{"compound": "RhRuO4", "space_group": "P21/c, No. 14", "method": "r2SCAN meta-GGA", "formation energy [eV/atom]": -1.10}
{"compound": "LaRhSiH", "space_group": "P4/nmm, No. 129", "method": "r2SCAN meta-GGA", "calculated band gap [eV]": 0.00}
{"compound": "ZrO2", "space_group": "P21/m, No. 11", "method": "DFT (PBE)", "net magnetic moment [μB/atom]": 0.00}
{"compound": "MgRh6Si4", "space_group": "P-6m2, No. 187", "method": "r2SCAN meta-GGA", "density [g/cm³]": 8.12, "energy above competing phases [meV/atom]": -12, "cohesive energy [eV/atom]": 5.67, "states at Fermi level [per eV per atom]": 0.33}